Simulation summary

formula & space group & case & functional & remark & result \\
\hline
Ru & - & Nᵢ, in the energetically most favorable arrangement on its migration route & PBEsol & a rival form or path lies close; this method missed its lab check & Ω_rel 7.7 Å^3 \\
Ru₂Al₃ & I4/mmm, no. 139 & W_{Ru} & r²SCAN & - & point-defect relaxation volume from a 245-site supercell calculation 5.6 Å^3; nearest defect atom–Ru distance 2.46 Å; distance of the W defect atom from the centre of its site 0.32 Å \\
HfO₂ & Pca2₁, no. 29 & Ta_{Hf}, lowest formation energy configuration for each q & r²SCAN & not checked against measurements & defect relaxation volume for q = 0 -1.7 Å^3 \\
RuAl & Pm3̄m, no. 221 & Ni_{Ru} & r²SCAN & - & point-defect relaxation volume from a 216-site supercell calculation -2.8 Å^3; nearest defect atom–Al distance 2.59 Å; QTAIM charge of the Ni defect atom -1.05 e \\
fluorite-type CoSi₂ & Fm3̄m, no. 225 & Mg_{Co} & PBEsol & not checked against measurements & Ω_rel 14.6 Å^3; formation energy sensitivity to equibiaxial tensile strain in the (001) plane, ∂E_form/∂ε -138 meV/%; formation energy change per unit tensile strain under [100] uniaxial stress -43 meV/% \\
monoclinic ZrO₂ & - & Asᵢ, in the energetically most favorable arrangement on its migration route & PBEsol & not checked against measurements & relaxation volume (charge state -1, electron reservoir at the VBM) 12.2 Å^3; relaxation volume in charge state -1 with the Fermi level at the conduction band minimum 11.2 Å^3 \\
Ti₅Si₃ & P6₃/mcm, no. 193 & off-center O on the Ti site, Ti(4d) site & r²SCAN & - & point-defect relaxation volume from a 192-site supercell calculation -1.1 Å^3; nearest defect atom–Si distance 1.72 Å; distance of the O defect atom from the centre of its site 1.39 Å \\
sapphire (Al₂O₃) & - & V_{O}–N_{O}, lowest formation energy configuration for each q & DD-r2SCAN & not checked against measurements & defect relaxation volume for q = 0 2.6 Å^3 \\
cubic BAs & F4̄3m, no. 216 & V_{As}, lowest formation energy configuration for each q & HSE06 & the same atoms are lower as another defect; the spin is unsure; not checked against measurements & relaxation volume (charge state -1, electron reservoir at the VBM) -2.4 Å^3; relaxation volume in charge state -1 with the Fermi level at the conduction band minimum -1.3 Å^3; minimum dE_f/dε over defect orientations for biaxial tensile strain in the (001) plane, q = -1, E_F at the VBM -12 meV/%; maximum dE_f/dε over defect orientations for biaxial tensile strain in the (001) plane, q = -1, E_F at the VBM 56 meV/%; lowest slope of formation energy vs. tensile strain among defect orientations, uniaxial stress along [110], charge -1, Fermi level at the valence band maximum -6 meV/%; formation energy change per unit tensile strain under [110] uniaxial stress, highest value over orientations, q = -1, E_F at the valence band maximum 28 meV/% \\
4H-SiC & - & Tiᵢ, lowest formation energy configuration for each q & DD-r2SCAN & not checked against measurements & relaxation volume (charge state +2, electron reservoir at the VBM) 12.5 Å^3; relaxation volume in charge state +2 with the Fermi level at the conduction band minimum 13.4 Å^3; gradient of formation energy against tensile biaxial strain, (001) plane, charge +2, p-type limit (E_F at VBM) -446 meV/%; strain derivative of the defect formation energy under uniaxial tension along [100], charge state +2, Fermi level at the VBM -178 meV/% \\
bixbyite In₂O₃ & Ia3̄, no. 206 & Cd_{In}, lowest formation energy configuration for each q & r²SCAN & not checked against measurements & relaxation volume (charge state -1, electron reservoir at the VBM) 3.8 Å^3; relaxation volume in charge state -1 with the Fermi level at the conduction band minimum -1.6 Å^3; minimum dE_f/dε over defect orientations for biaxial tensile strain in the (001) plane, q = -1, E_F at the VBM -44 meV/%; maximum dE_f/dε over defect orientations for biaxial tensile strain in the (001) plane, q = -1, E_F at the VBM -34 meV/%; lowest slope of formation energy vs. tensile strain among defect orientations, uniaxial stress along [110], charge -1, Fermi level at the valence band maximum -20 meV/%; formation energy change per unit tensile strain under [110] uniaxial stress, highest value over orientations, q = -1, E_F at the valence band maximum -3 meV/% \\
α-Ti & P6₃/mmc, no. 194 & Sn_{Ti} & RPBE & the same calculation in PBEsol missed its lab check & Ω_rel 3.7 Å^3; formation energy sensitivity to equibiaxial tensile strain in the (001) plane, ∂E_form/∂ε -3 meV/%; formation energy change per unit tensile strain under [100] uniaxial stress -1 meV/% \\
V₂AlC & P6₃/mmc, no. 194 & Hᵢ, most stable site, H next to 3 V and 3 Al and 1 C & r²SCAN & rough, from a coarse k-mesh & Ω_rel 0.6 Å^3 \\
Si & - & Ga_{Si}–B_{Si}, lowest formation energy configuration for each q & DD-r2SCAN & the pair may not be bound & relaxation volume (charge state -2, electron reservoir at the VBM) -14.5 Å^3; relaxation volume in charge state -2 with the Fermi level at the conduction band minimum -9.1 Å^3; gradient of formation energy against tensile biaxial strain, (001) plane, charge -2, p-type limit (E_F at VBM) 114 meV/%; lowest slope of formation energy vs. tensile strain among defect orientations, uniaxial stress along [110], charge -2, Fermi level at the valence band maximum 51 meV/%; formation energy change per unit tensile strain under [110] uniaxial stress, highest value over orientations, q = -2, E_F at the valence band maximum 56 meV/% \\
rutile GeO₂ & P4₂/mnm, no. 136 & Zn_{Ge}, lowest formation energy configuration for each q & HSE06 & not checked against measurements & relaxation volume (charge state -2, electron reservoir at the VBM) 8.1 Å^3; relaxation volume in charge state -2 with the Fermi level at the conduction band minimum -8.8 Å^3; gradient of formation energy against tensile biaxial strain, (001) plane, charge -2, p-type limit (E_F at VBM) -153 meV/%; strain derivative of the defect formation energy under uniaxial tension along [100], charge state -2, Fermi level at the VBM -42 meV/% \\
InGaZnO₄ & P2/m, no. 10 & Si_{Ga}–Li_{Zn}, cation-ordered supercell, global-minimum configuration found per charge state & DD-r2SCAN & not checked against measurements & defect relaxation volume for q = 0 -4.6 Å^3; biaxial strain coefficient of the formation energy, (001) plane, tensile strain positive, charge state q = 0 117 meV/%; strain derivative of the defect formation energy under uniaxial tension along [100], charge state 0 13 meV/% \\